Calculated properties

a collision-limit estimate on ωB97M-V//PBE0-D3(BJ) run on gas-phase reaction RhCp(CO)(thf) → RhCp(CO) + THF, thf: tetrahydrofuran (remark: not checked against measurements; a ground state's spin is unsure) finished: upper bound on log10(k∞/s⁻¹) at 200 °C = 8.4, upper bound on log10(k∞/s⁻¹) at 300 °C = 10.3, upper bound on log10(k∞/s⁻¹) at 400 °C = 11.5
a collision-limit estimate on ωB97M(2)//PBE0-D3(BJ) run on gas-phase reaction Ru(mmp)3 → Ru(mmp)2 + mmp, mmp: 1-methoxy-2-methyl-2-propoxo (remark: not checked against measurements) finished: upper bound on log10(k∞/s⁻¹) at 200 °C = -13.5, upper bound on log10(k∞/s⁻¹) at 300 °C = -7.3, upper bound on log10(k∞/s⁻¹) at 400 °C = -3.0
a collision-limit estimate on r²SCAN-D4//PBE0-D3(BJ) run on the gas-phase reaction Rh(Me-amd)(C2H4)2 → Rh(Me-amd)(C2H4) + C2H4, Me-amd: N,N'-dimethylacetamidinato (remark: not checked against measurements) finished: upper bound on log10(k∞/s⁻¹) at 200 °C = -0.8, upper bound on log10(k∞/s⁻¹) at 300 °C = 2.5, upper bound on log10(k∞/s⁻¹) at 400 °C = 4.9
a collision-limit estimate on ωB97M-V//PBE0-D3(BJ) run on gas-phase reaction Cu(OEt) → Cu + OEt (remark: not checked against measurements) finished: upper bound on log10(k∞/s⁻¹) at 200 °C = -10.7, upper bound on log10(k∞/s⁻¹) at 300 °C = -6.0, upper bound on log10(k∞/s⁻¹) at 400 °C = -2.6
a collision-limit estimate on ωB97M-V//PBE0-D3(BJ) run on gas-phase reaction Pd(PF3)4 → Pd(PF3)3 + PF3 (remark: not checked against measurements) finished: upper bound on log10(k∞/s⁻¹) at 200 °C = 12.4
a collision-limit estimate on ωB97M-V//PBE0-D3(BJ) run on gas-phase reaction HfCpH3 → HfCpH2 + H (remark: not checked against measurements) finished: upper bound on log10(k∞/s⁻¹) at 200 °C = -18.9, upper bound on log10(k∞/s⁻¹) at 300 °C = -12.4, upper bound on log10(k∞/s⁻¹) at 400 °C = -7.9
a collision-limit estimate on ωB97M(2)//PBE0-D3(BJ) run on gas-phase reaction NbF5(NH3) → NbF5 + NH3 (remark: not checked against measurements) finished: upper bound on log10(k∞/s⁻¹) at 200 °C = 4.5, upper bound on log10(k∞/s⁻¹) at 300 °C = 6.8, upper bound on log10(k∞/s⁻¹) at 400 °C = 8.3
a collision-limit estimate on CCSD(T)//PBE0-D3(BJ) run on gas-phase reaction Al(OH)2 → Al(OH) + OH (remark: not checked against measurements) finished: upper bound on log10(k∞/s⁻¹) at 200 °C = -19.1, upper bound on log10(k∞/s⁻¹) at 300 °C = -12.8, upper bound on log10(k∞/s⁻¹) at 400 °C = -8.5